DFT results

Formula; Space group; Case; Functional; Remark; Substitution energy [eV]
TaNb₂W₅; I4/mmm; Ta-site Mo, 1 of 4 replaced; HSE06 hybrid DFT; -; 0.00
Ti₃Zn₂O; P4₁32; Zn-site Cu, 1 of 8 replaced; HSE06 hybrid DFT; -; 0.43
UNi4Zn; F-43m; Cu substituting for Zn, 1 in 4; PBEsol+SOC; -; 0.22
Mg₃RhPd₂Ga₃; P-62m; Mg-site Ca, 1 of 9 replaced; r2SCAN+SOC; doubtful: it includes the strain energy of another functional's geometry; -0.12
Ga₆PAs₅; Pm; As-site Te (site 3 of 5), 1 of 10 replaced; r2SCAN meta-GGA; doubtful; 1.20
UCoGa5; P4/mmm; Ni substituting for Co, 1 in 4; PET-OMat-S (machine-learned potential); -; -0.11
Mg₉Si₅; P6₃/m; Mg-site Au (4-fold site), 1 of 18 replaced; PET-OMat-S (machine-learned potential); -; -0.31
Zn₄SSeTe₂; R3m; Se-site I (site 2 of 2), 1 of 6 replaced; r2SCAN meta-GGA; -; 2.02
Zr₂O; P-3m1; O-site N, 1 of 9 replaced; MACE-MPA-0 (machine-learned potential); -; 1.58
La2Rh3ZnP4; P-4m2; Mg substituting for Zn, 1 in 4; r2SCAN+SOC; -; -0.58
V₆IrNi; Pm-3; Ir-site Cu, 1 of 4 replaced; DFT (PBEsol); -; 2.28
Rb4CdZnSn2; C2/m; In substituting for Zn, 1 in 4; SevenNet-l3i5+D3(BJ) (machine-learned potential); -; -0.29
Nb3WMo4; P4/mmm; Bi substituting for W, 1 in 4; TM; doubtful: it includes the strain energy of another functional's geometry; 2.54
monoclinic wolframite scandium niobate; -; Nb-site Mo, 1 of 4 replaced; DFT (PBEsol); -; 3.28
Sr₄Zn; I4/mmm; Zn-site Li, 1 of 5 replaced; AM05; -; 0.00
Ba₂LaAg₅S₆; C2/m; S-site O (next to 5 Ag), 1 of 12 replaced; r2SCAN meta-GGA; -; 0.13
K₅AuP₂; P6₃/mmc; K-site Cs (next to 7 K and 4 P), 1 of 30 replaced; PET-MAD-S 1.6 (machine-learned potential); -; 0.10
Sn₂Ge₃C; P3m1; C-site N, 1 of 4 replaced; rMS-RPBEl; doubtful: it includes the strain energy of another functional's geometry; -0.47
eulytine (bismuth orthosilicate); -; Bi-site Ti, 1 of 8 replaced; TM; doubtful: it includes the strain energy of another functional's geometry; -2.55
ScNbCo4; F-43m; Pt substituting for Co, 1 in 16; SOGGA11; doubtful: it includes the strain energy of another functional's geometry; -1.09
Cd2SnO4; Pbam; Tl substituting for Cd, 1 in 8; r2SCAN meta-GGA; -; 1.82
LaCo3CuC; P6/mmm; B substituting for C, 1 in 6; HSE06 hybrid DFT; doubtful: it includes the strain energy of another functional's geometry; -0.58
MnFe₂Al; I4/mmm; Mn-site Sn, 1 of 8 replaced; DFT (PBEsol); -; 0.96
Ba₂SiSe₄; P2₁/m; Si-site Ge, 1 of 4 replaced; HSE06 hybrid DFT; -; 0.78
Hf₃TiS₄Se₄; P-3m1; S-site N (site 2 of 2), 1 of 12 replaced; rVV10; -; 1.40
titanium trisulfide; P2₁/m; S-site In (site 1 of 3), 1 of 24 replaced; r2SCAN+rVV10; -; 0.88
Sr₂PtZn; Amm2; Zn-site Ga, 1 of 6 replaced; PET-OMat-S (machine-learned potential); -; -0.30
Mg₃Cd₃Zn₂S₈; P-4; Mg-site Be (site 1 of 2), 1 of 6 replaced; HSE06 hybrid DFT; -; 1.11
Sn3Ge3Se4Te2; Cm; I substituting for Te (next to 4 Ge and 2 Sn), 1 in 6; DFT-LDA; doubtful; 0.08
delafossite AgAlO2; R-3m; P substituting for O, 1 in 26; r2SCAN+D4; -; 7.22
Pt₉Zn₂Sn; P4/mmm; Pt-site Ni (site 1 of 4), 1 of 18 replaced; HSE06 hybrid DFT; doubtful: it includes the strain energy of another functional's geometry; 0.38
Ba₂Pt₃PdGa₄; C222; Ga-site Sn (site 3 of 3), 1 of 12 replaced; N12; doubtful: it includes the strain energy of another functional's geometry; 0.07